- Sr$_{3}$RuO$_{5}$ (strontium ruthenium oxide) (P6$_{3}$/mmc): r2SCAN meta-GGA volumetric mass density 5.09 g/cc, energy above the convex hull of competing phases 302 meV per atom, atomization energy per atom 5.07 eV atom⁻¹, density of states at the Fermi energy 0.06 per eV per atom
- Ti$_{2}$CO$_{2}$ (P$\bar{6}$m2): r2SCAN+rVV10 volumetric mass density 3.91 g/cc, energy above the convex hull of competing phases 258 meV per atom, atomization energy per atom 6.84 eV atom⁻¹
- ordered Cd$_{0.75}$Zn$_{0.25}$O (R$\bar{3}$m): r2SCAN meta-GGA volumetric mass density 7.96 g/cc, energy above the convex hull of competing phases 58 meV per atom, atomization energy per atom 3.30 eV atom⁻¹
- BaGeO$_{2}$ (Pbcm): r2SCAN meta-GGA volumetric mass density 5.36 g/cc, energy above the convex hull of competing phases 102 meV per atom, atomization energy per atom 5.18 eV atom⁻¹
- Ga$_{3}$WN$_{5}$ (gallium tungsten nitride) (P3m1): r2SCAN meta-GGA volumetric mass density 7.99 g/cc, energy above the convex hull of competing phases 111 meV per atom, atomization energy per atom 4.97 eV atom⁻¹, density of states at the Fermi energy 0.02 per eV per atom
- K$_{2}$Cu$_{2}$TiTe$_{4}$ (potassium copper titanium telluride) (P4$_{2}$/mcm): r2SCAN meta-GGA volumetric mass density 4.75 g/cc, energy above the convex hull of competing phases -45 meV per atom, atomization energy per atom 3.42 eV atom⁻¹
- K$_{2}$CsSi$_{2}$NH$_{4}$F$_{20}$ (P2$_{1}$): r2SCAN meta-GGA volumetric mass density 2.56 g/cc, energy above the convex hull of competing phases 13 meV per atom, atomization energy per atom 3.80 eV atom⁻¹
- Bi$_{4}$Se$_{5}$ (bismuth selenide) (P2$_{1}$/m): r2SCAN meta-GGA volumetric mass density 7.37 g/cc, energy above the convex hull of competing phases 13 meV per atom, atomization energy per atom 2.80 eV atom⁻¹